Sc2Pd3Sn (P-3m1), (0001) surface; r²SCAN (remark: on (0001), next to Pd and Sc); barrier to splitting gaseous CH4 in r2SCAN: 1.283 eV; barrier to splitting adsorbed CH4 in r2SCAN: 1.38 eV; transition-state energy for splitting CH4 in r2SCAN: 1.28 eV; energy of CH4's fragments side by side in r2SCAN: 0.24 eV
Cu3Ga (P63/mmc), (0001) surface; r²SCAN (remark: on (0001), next to Cu); barrier to splitting gaseous CH4 in r2SCAN: 1.753 eV; transition-state energy for splitting CH4 in r2SCAN: 1.75 eV; energy of CH4's fragments side by side in r2SCAN: 0.79 eV
In4Se3 (Pnnm), (010) surface; r²SCAN (remark: on (010), C next to In, H to Se); barrier to splitting gaseous CH4 in r2SCAN: 2.34 eV; energy of CH4's fragments side by side in r2SCAN: 2.23 eV; transition-state energy for splitting CH4 in r2SCAN: 2.34 eV
La4Zn2O (Fd-3m), (100) surface; r²SCAN (remark: on the La side of (100), next to La); barrier to splitting gaseous CH4 in r2SCAN: 0.591 eV; barrier to splitting adsorbed CH4 in r2SCAN: 0.80 eV; transition-state energy for splitting CH4 in r2SCAN: 0.59 eV; energy of CH4's fragments side by side in r2SCAN: -1.02 eV